DFT results

## alpha-silicon nitride, Rh(Si) center, Wyckoff position 6c, coordinated by 4 N at an average distance of 1.74 Å
DD-RSH-CAM results
remark: this charge state isn't settled
r_min(Rh–N), charge state q = +1: 1.80 Å
Rh dopant offset from the lattice site at q = +1: 0.32 Å
r_min(Rh–N), charge state q = 0: 1.84 Å
Rh dopant offset from the lattice site at q = 0: 0.33 Å
r_min(Rh–N), charge state q = -1: 1.91 Å
Rh dopant offset from the lattice site at q = -1: 0.31 Å

## sinoite (disilicon dinitride oxide), Rh(Si) center
r2SCAN results
remark: this charge state isn't settled
r_min(Rh–N), charge state q = -1: 1.99 Å
Rh dopant offset from the lattice site at q = -1: 0.42 Å
r_min(Rh–N), charge state q = -2: 2.00 Å
Rh dopant offset from the lattice site at q = -2: 0.57 Å

## hexagonal boron nitride, Rh(B) center
HSE06 results
r_min(Rh–N), charge state q = +1: 1.85 Å
Rh dopant offset from the lattice site at q = +1: 1.11 Å
r_min(Rh–N), charge state q = 0: 1.91 Å
Rh dopant offset from the lattice site at q = 0: 1.19 Å
r_min(Rh–N), charge state q = -1: 1.97 Å
Rh dopant offset from the lattice site at q = -1: 1.30 Å